Task: estimate the DFT (r2SCAN) result for an O atom (bonded to 1 In, 1 Ga and 1 Zn; 2.90 Å from the defect) at an O vacancy (charge 0; the missing O was bonded to 1 In and 2 Ga; nearest metals Ga at 1.5 Å, In at 1.9 Å, Ga at 2.7 Å, Zn at 3.2 Å and Zn at 3.3 Å) in amorphous InGaZnO4 of low density (4.75 g/cm³) (remark: such values missed their lab check; a learned potential made the glass).
Answer: nuclear quadrupole coupling constant C_Q of ¹⁷O 5.32 MHz and asymmetry parameter η of the electric field gradient tensor 0.15